r2SCAN with HSE06 band edges run on InAl3P4 (P-43m), Cd on In's site, an ordered alloy, in the growth that favours it most, with chemical potentials relative to the elements of -0.07 eV for Cd and -0.49 eV for In (remark: not checked against measurements) finished: defect formation energy of the 0 charge state for EF at the valence band edge = 1.37 eV, defect formation energy of the -1 charge state for EF at the valence band edge = 1.61 eV, formation energy with the Fermi level at midgap = 0.41 eV